[DFT-HSE06] Sr3Ga2SnPb [Imm2]: elastic Debye temperature = 229.3 K
[BLYP] Ti3Fe2In [P4/mmm]: density of states within about 0.4 eV of the Fermi level = 0.726 states/eV per atom
[vdW-DF3-opt2] V3CoIr2 [C2/m]: volume = 13 Å³/atom
[DFT-PBEsol] TiTa2WN4 [P3m1]: bulk modulus = 348 GPa
[DFT-r2SCAN] NiAs-type niobium monosulfide, -3% biaxial strain parallel to (10-10): lowest optical phonon at the zone centre (negative if imaginary) = 153.1 cm⁻¹
[DFT-r2SCAN] Ta4WMoAg2 [Amm2]: volume = 17 Å³/atom
[DFT-r2SCAN] In4Sb3P [Cm], in the In4As3P lattice: calculated smallest direct gap = 0.556 eV
[rev-vdW-DF2] SrHfF6 [Fm-3m], initial space group: Fm-3m: calculated smallest direct gap = 6.974 eV
[HISS] K2InH5 [P4/mmm]: elastic Debye temperature = 265.6 K
[DFT-PBEsol] CoIrGe2 [Pmc21] (remark: doubtful: the average over energy may be far from the value at the Fermi level itself, and can even change the other way): density of states within about 0.2 eV of the Fermi level = 0.477 states/eV per atom
[DFT-r2SCAN] Ge2Sn3 [Imma]: energy of formation = 0.1 eV/atom
[SevenNet-l3i5 (machine-learned potential)] CrGaV2O8 [C2/m]: volume = 12 Å³/atom
[PET-MAD-S 1.6 (machine-learned potential)] Hf2PdN [P63/mmc] (remark: without LO-TO splitting): top optical phonon = 498 cm-1
[DFT-HSE06] K2NaAg3Sb2 [R-3m]: calculated band gap = 1.5 eV
[PBEsol on HSE06 bands + spin-orbit coupling] CdInPSe [R3m], -4.5% axial strain in the [0001] direction: electron mobility at 300 K (mean over directions) = 1847 cm²/(V s), electron mobility at 300 K (along the stress) = 1519 cm²/(V s), electron mobility at 300 K (across the stress, on average) = 2010 cm²/(V s), hole mobility at 300 K (mean over directions) = 145.7 cm²/(V s), hole mobility at 300 K (along the stress) = 314.3 cm²/(V s), hole mobility at 300 K (across the stress, on average) = 61.42 cm²/(V s)
[MACE-MPA-0 (machine-learned potential)] hexagonal iron germanide, +3% biaxial strain parallel to (10-10): energy relative to the unstrained cell = 18.37 meV/atom, mean in-plane stress, positive in tension = 6.356 GPa